r2SCAN+U run on cubic Cl6HgMnRb2 [Fm-3m, #225] finished: atomic volume = 27.7 Å³ per atom
r2SCAN+rVV10 run on orthorhombic AuGa2La [Cmcm, #63] finished: atomic volume = 21.7 Å³ per atom
GGA-PBE run on trigonal Hf2S5Sn [P3m1, #156] finished: atomic volume = 28.6 Å³ per atom
r²SCAN run on orthorhombic Co6Y [Pnnm, #58] finished: atomic volume = 13.4 Å³ per atom
GGA-PBE run on rhombohedral CsF12Mn4 [R3, #146] finished: atomic volume = 17.7 Å³ per atom
r²SCAN run on trigonal Cs2H17 [P3, #143], spin polarisation off finished: atomic volume = 15.0 Å³ per atom
r²SCAN run on Tl4MoO5 [R3] finished: atomic volume = 26.0 Å³ per atom
r2SCAN+rVV10 run on Rb2Si2O5 [P21/c] finished: atomic volume = 17.0 Å³ per atom
r²SCAN run on orthorhombic LiO4ScTi [Pmc21, #26] finished: atomic volume = 10.7 Å³ per atom
r²SCAN run on orthorhombic As2CaMn [Imm2, #44] finished: atomic volume = 21.2 Å³ per atom
r²SCAN run on hexagonal Be3Ge3Mn2 [P63/mcm, #193] finished: atomic volume = 13.3 Å³ per atom
r2SCAN+U run on tetragonal CrF3Rb perovskite [I4/mcm, #140] finished: atomic volume = 15.3 Å³ per atom